According to r2SCAN+rVV10, antipolar orthorhombic (Pbca) HfO2 with Ce on 6.25% of the cation sites (clamped to the polar phase's (001) plane at +2% biaxial strain, in its own lowest orientation, one quasi-random Hf30Ce2O64 cell) has an effective coordination number of Ce of 6.8, an average bond length lav of Ce of 2.275 Å, an effective coordination number of Hf of 6.8, an average bond length lav of Hf of 2.151 Å, an effective coordination number of O of 3.4 and an average bond length lav of O of 2.154 Å.
According to r2SCAN+rVV10, Pca2₁ ZrO2 with 6.25% Ce on the cation sites ((111) film, 0% biaxial strain, one Zr30Ce2O64 SQS) has an effective coordination number of Ce of 6.7, an average bond length lav of Ce of 2.266 Å, an effective coordination number of Zr of 6.7, an average bond length lav of Zr of 2.149 Å, an effective coordination number of O of 3.4 and an average bond length lav of O of 2.153 Å.